Simulation summary

a constant relaxation time in r2SCAN with spin-orbit coupling gives TiSe₃ (titanium triselenide) [Pmmn] (temperature: 600, doping: 21) a Seebeck coefficient at 600 K and an electron concentration of 10²¹ cm⁻³ in the constant relaxation time approximation of -143 μV K⁻¹ and a S (p-type, 10²¹ cm⁻³, 600 K, constant τ) of 77 μV K⁻¹.
DFT-HSE06 gives BiHgSr [P6₃mc] a ρ_calc of 8.25 g/cm³.
DFT-r2SCAN predicts that ThRb₂F₆ [P-62m] has an ε_∞ of 2.32.
r2SCAN+rVV10 gives TaNbO4Cl2 [P21/m] an energy separation between the highest and second-highest valence bands at the VBM k-point of 0.12 eV, a closest approach in energy of the next band to the lowest conduction band in the vicinity of the CBM of 0.18 eV, a closest approach in energy of the top valence band to the next lower band around the VBM of 0.01 eV and an average in-plane m_e* of 0.36 mₑ.
DFT-r2SCAN gives B2 tin antimonide a ρ_calc of 7.37 g/cm³, an energy above the convex hull of competing phases of 288 meV/atom, an atomisation energy per atom of 2.63 eV per atom and a DOS at the Fermi level of 0.57 per eV per atom. In the lab, SnSb (phase not stated) shows a density of 6.94 g/cm³.
DFT-r2SCAN gives AgLi₄H₃ [R-3m] (wavelength: 633, thickness: 10) a minimum ħω_p over polarizations of 1.12 eV, an intermediate-to-maximum principal plasma frequency ratio of 1, a width of the transparency window above the lowest plasmon of 0.52 eV, an optical reflectivity at a wavelength of 633 nm of 60 %, a −ε_1/ε_2 at 633 nm of 0.56 and a lightness index L* of 77.
r2SCAN+rVV10 predicts that Ru₂Li₂KP₂ [I4/mmm] has an E_f of -0.55 eV per atom.
DFT-r2SCAN predicts that CuTe (cupric telluride) [Cmcm] has a ρ_calc of 6.47 g/cm³, an atomisation energy per atom of 3.14 eV per atom and a DOS at the Fermi level of 0.31 per eV per atom. Experiment gives CuTe (Pmmn) a cohesive energy of 578 kJ/mol (heats of formation). Experiment gives CuTe (orthorhombic, Pmmn) a density of 7.09 g/cm³ (298 K).